Ga2TeSe, sheet, +1% uniaxial strain in its plane, at right angles to a shortest lattice vector by HSE06@PBE (remark: doubtful) → electron affinity 4.0 eV